{"formula": "CuMg3Si2Y3", "sg": "P-62m, No. 189", "case": "point defect Lu_Y, 1 in 9", "xc": "PBEsol", "density of states within about 0.4 eV of the Fermi energy [states/eV per atom]": 0.377}
{"formula": "Sc4PdNi3", "sg": "R-3m", "case": "Ag substituting for Pd, 1 in 4", "xc": "HSE06", "density of states within about 0.4 eV of the Fermi energy [states/eV per atom]": 0.523}
{"formula": "MoNbS6W", "sg": "P3m1, No. 156", "case": "vanadium-for-Nb substitution, 1 in 4", "xc": "HSE06+D3(BJ)", "density of states within about 0.4 eV of the Fermi energy [states/eV per atom]": 0.080, "spin polarization around the Fermi energy [%]": 10.30, "total magnetic moment per cell [μ_B]": 2.199, "highest spin moment of any atom [μ_B]": 1.455}
{"formula": "Ti4Al7Ge", "sg": "C2", "case": "far pair", "xc": "HSE06", "density of states within about 0.4 eV of the Fermi energy [states/eV per atom]": 0.377}
{"formula": "CaMg8Pd4", "sg": "C2/m, No. 12", "xc": "r²SCAN", "density of states within about 0.4 eV of the Fermi energy [states/eV per atom]": 0.394}
{"formula": "SSb4Sc5", "sg": "Immm, No. 71", "xc": "PBEsol", "density of states within about 0.4 eV of the Fermi energy [states/eV per atom]": 0.300}
{"formula": "BaCu3S3", "sg": "R-3, No. 148", "case": "point defect P_S, 1 in 12", "xc": "HSE12", "density of states within about 0.4 eV of the Fermi energy [states/eV per atom]": 0.375}
{"formula": "V6MnIn", "sg": "Pm-3", "case": "Cu substituting for Mn, 1 in 4", "xc": "PBEsol", "density of states within about 0.4 eV of the Fermi energy [states/eV per atom]": 1.056}
{"formula": "Co3Ni4W", "sg": "I4/mmm, No. 139", "xc": "r2SCAN+rVV10", "density of states within about 0.4 eV of the Fermi energy [states/eV per atom]": 0.795, "spin polarization around the Fermi energy [%]": -42.80, "highest spin moment of any atom [μ_B]": 2.080}
{"formula": "CS3Sc4", "sg": "I4/mmm, No. 139", "xc": "BLYP", "density of states within about 0.4 eV of the Fermi energy [states/eV per atom]": 0.370}
{"formula": "S2Ta", "sg": "R-3m, No. 166", "xc": "optB88-vdW", "density of states within about 0.4 eV of the Fermi energy [states/eV per atom]": 0.484}
{"formula": "Ca2Pd3Zn", "sg": "R-3m", "xc": "HSE06", "density of states within about 0.4 eV of the Fermi energy [states/eV per atom]": 0.270}
{"formula": "InLa3O3", "sg": "C2/m, No. 12", "case": "neutral point defect V_La (site 1 of 3), 28-atom cell", "xc": "r²SCAN", "remark": "doubtful", "density of states within about 0.4 eV of the Fermi energy [states/eV per atom]": 0.358}
{"formula": "D0c AlPt3", "xc": "N12", "density of states within about 0.4 eV of the Fermi energy [states/eV per atom]": 0.530}
{"formula": "N5Nb2Zr3", "sg": "C2/m, No. 12", "case": "neutral point defect H_i, 30-atom cell", "xc": "PBEsol", "density of states within about 0.4 eV of the Fermi energy [states/eV per atom]": 0.320}
{"formula": "MoNbTe8W2", "sg": "Pmm2, No. 25", "xc": "sX-LDA", "remark": "doubtful: the average over energy may be far from the value at the Fermi level itself, and can even change the other way", "density of states within about 0.4 eV of the Fermi energy [states/eV per atom]": 0.285}